First-principles data

| compound | symmetry | system | method | remark | result |
|---|---|---|---|---|---|
| hydroxyl-terminated monoclinic HfO<sub>2</sub>(-111) with 2.3 terminal and 2.3 bridged OH per nm² | - | band of the torsion of OH bonded to Hf (mixed with the motion of the slab's own bonds; one mode per cell) at the reacting site before the step O-H* + MoOCl4 → O-MoOCl3* + HCl, computational cell 1.3 nm² in area | rev-vdW-DF2 | such values missed their lab check in r2SCAN+rVV10; other bonds also changed, which the equation doesn't show; less sure, as it couples to atoms that were held | vibrational frequency in the harmonic approximation 544 cm⁻¹ |
| 6-layer WS<sub>2</sub> in AbA BcB AbA CaC BcB CaC stacking | - | site order: bottom to top, uppercase = anion | rev-vdW-DF2 | not checked against measurements | a (constrained to the monolayer lattice constant a<sub>ML</sub>) 3.170 Å; ΔV (top vacuum − bottom vacuum) 61.1 mV; vertical electric polarisation P_2D (upwards taken as positive) 0.541 pC/m |
| oxygen vacancy in amorphous indium–gallium–zinc oxide (In:Ga:Zn atomic ratio 2:1:3) | - | - | HSE06 hybrid DFT | a learned potential made the glass; not checked against measurements | site-to-site standard deviation of the minimum single-hop vacancy migration barrier, q = +2 0.34 eV |
| the reaction RhO(MeCp)* → RhO* + (MeCp)* on Rh(100) | - | - | r2SCAN+rVV10//rev-vdW-DF2 | this method puts whole depositions too far uphill; a bond is so stretched that an adsorbate may be little more than its pieces | energy change of the surface reaction, each species adsorbed on its own -0.34 eV |
| Si<sub>2</sub>H<sub>6</sub>* → 2SiH<sub>3</sub>* step on Si-terminated Mo<sub>3</sub>Si(110) + 5.9 I/nm² | - | slab area 1.35 × 10⁻¹⁴ cm² per cell | RPBE//rev-vdW-DF2 | it may split as it lands; the layer rearranges into a higher form than its reference, and a lower one may exist; the reactant is unbound in this method, so this means little | transition-state energy relative to the adsorbed reactant 2.81 eV |
| amorphous indium gallium zinc oxide with an atomic ratio of In:Ga:Zn = 1:3:6 | - | Ga atom (bonded to 4 O; 3.25 Å from the defect) at an O vacancy holding one H (charge +1; as H on metal; the missing O was bonded to 1 Ga and 3 Zn; nearest metals Ga at 1.8 Å, Zn at 2.0 Å, Zn at 2.3 Å, Zn at 2.8 Å and Ga at 3.4 Å) | r2SCAN meta-GGA | not checked against measurements; a learned potential made the glass; without the cell's charged background, about 0.2 eV higher per unit of positive charge; with the core hole its sign may differ | initial-state Ga 1s binding energy relative to the average for gallium in the defect-free film -0.09 eV; Ga 1s binding energy shift in the initial-state approximation, relative to the same atom without the defect -0.10 eV |
| monoclinic zirconium oxide | - | Sc substituting for Zr, spin magnetic moments of 1 and 0 μB in charge states 0 and -1, respectively | DD-r2SCAN + one-dimensional multiphonon theory with HSE06 coupling | the same atoms are lower as another defect; the host also self-traps holes; from an extrapolated curve; near or past the s-wave limit, so it only shows fast capture; such values missed their lab check badly, and real capture can be far faster | σ<sub>p</sub> (direct multiphonon, 300 K, q = -1) 2e-12 cm² |
| polar Pca2₁ phase of HfO<sub>2</sub> with 6.25 cat.% Sc and compensating vacancies on 1.56% of O sites | - | (111) film, -2% biaxial strain, one Hf<sub>30</sub>Sc<sub>2</sub>O<sub>63</sub> SQS, lowest-barrier unconstrained switching path found, 32 f.u. | r2SCAN+rVV10 | - | saddle-point volume per cation site 32.65 Å³; computed VBM–CBM gap (at the transition state) 3.9 eV |
| reconstructed bare β-Si<sub>3</sub>N<sub>4</sub>(0001) | - | one impact of a neutral 15 eV Ar atom, normally incident, offset 0.1 Å from the centre of the widest interatomic gap at the top, straight-line path 0.24 Å from the N 1.7 Å below the top and 1.54 Å from the Si 1.9 Å below the top, T<sub>s</sub> = 0 K, depth positive into the host from its highest atom, negative above | r2SCAN molecular dynamics | one trajectory, not a mean | change in potential energy ΔU at t = 84.5 fs 6.53 eV; change in potential energy ΔU at t = 98.6 fs 4.99 eV; change in potential energy ΔU at t = 112.6 fs 3.31 eV; change in potential energy ΔU at t = 127.7 fs 2.11 eV; change in potential energy ΔU at t = 141.7 fs 3.31 eV; change in potential energy ΔU at t = 183.4 fs 2.50 eV |
| 4H-carborundum | P6<sub>3</sub>mc | complex formed by a Si antisite on the C site and the O interstitial, most stable geometry for each charge state | DD-r2SCAN | not checked against measurements | lowest principal value of the defect elastic dipole, q = +2, Fermi energy at the valence-band maximum (expansion positive) 5.6 eV; elastic dipole P<sub>mid</sub> (intermediate eigenvalue, positive for outward expansion of the crystal), charge +2, E<sub>F</sub> = VBM 28.1 eV; most positive principal value of the elastic dipole tensor for charge state +2, Fermi level pinned at the VBM (positive for an expansive defect) 41.3 eV |
| Cu substituting for Al at the Σ11 (113)[1-10] symmetric tilt grain boundary of L1₂ Al<sub>3</sub>Sc | - | solute coverage of 1.81 nm⁻² | LAK + Landauer transport | the same calculation in r2SCAN missed its lab check on pure metals' clean boundaries; the solute hardly binds there; the solute's site lies off the boundary plane; may not be converged | solute contribution to the specific grain boundary resistance 0.14 fΩ m²; resistance-area product 1.92 fΩ m²; mean electron reflection probability 52.3 %; areal Landauer conductance 0.2723 ×10¹⁵ S/m² |
| SiO<sub>2</sub> cluster model Si(OH)<sub>2</sub>O(SiH<sub>2</sub>O)<sub>4</sub> (ring), Si-O bond of Si(OH)<sub>2</sub>-O, aqueous hydrolysis helped by NH<sub>3</sub> | - | 3 additional explicit H₂O, etchant at 1 mol L⁻¹, associative reaction path | ωB97M-V/SMD//B3LYP-D4 | this method missed its lab check | gas-phase electronic component of the free-energy barrier at 25 °C 7.2 kJ/mol; continuum solvation term of the activation Gibbs energy ΔG‡ at 25 °C -29.6 kJ/mol; zero-point energy contribution to the Gibbs free energy of activation at 25 °C 16.0 kJ/mol; thermal enthalpy contribution to the Gibbs free energy of activation at 25 °C -4.1 kJ/mol; entropy correction (-TΔS) to the Gibbs activation energy at 25 °C 66.1 kJ/mol |
| F in-diffusion at Al-terminated RuAl(100) | - | F_ads → F_sub for the weakest-bound of 7 adatoms per cell (9.8 atoms nm⁻²), minimum-energy sites, subsurface site taken within the first 2.15 Å, coadsorbates staying on the surface | rev-vdW-DF2 | not checked against measurements; the saddle leads to a state with another adatom moved | overall energy barrier without zero-point correction 2.54 eV |
| amorphous In<sub>2</sub>O<sub>3</sub> (a-In<sub>2</sub>O<sub>3</sub>) | - | O atom (bonded to 4 In; 3.59 Å from the defect) at interstitial H (charge +1; as a hydroxyl; nearest metals In at 2.4 Å, In at 2.4 Å, In at 2.5 Å, In at 2.7 Å and In at 3.5 Å) | r2SCAN meta-GGA | such values missed their lab check; a learned potential made the glass; the structure isn't a minimum in HSE06 | ¹⁷O quadrupolar coupling constant C_Q -1.95 MHz; η<sub>Q</sub> 0.76 |
| gaseous SnHEt | - | name: ethylhydridotin | binary-encounter-Bethe (BEB) theory on G0W0 levels//ωB97X-D3(BJ) | not checked against measurements | electron-impact total ionization cross section (TICS) at 10 eV 0.540 Å²; electron-impact total ionization cross section (TICS) at 12 eV 1.47 Å²; electron-impact total ionization cross section (TICS) at 15 eV 3.03 Å²; electron-impact total ionization cross section (TICS) at 20 eV 5.87 Å²; electron-impact total ionization cross section (TICS) at 30 eV 9.33 Å²; electron-impact total ionization cross section (TICS) at 50 eV 11.4 Å² |
| SiH<sub>3</sub> on Si-terminated tetragonal WSi<sub>2</sub>(112) in the presence of preadsorbed fluorine (16.9 × 10¹⁴ atoms/cm²) | - | slab area 1.24 × 10⁻¹⁴ cm² per cell | RPBE//rev-vdW-DF2 | the same calculation in rev-vdW-DF2 missed its lab check on clean surfaces; the surface itself rearranges; the layer rearranges into a higher form than its reference, and a lower one may exist; an adsorbed state may be short-lived; the layer has a lower arrangement that the search missed; may include a further rebuilding of the surface | ΔE<sub>ads</sub> relative to the clean surface (positive = weaker adsorption) 1.64 eV |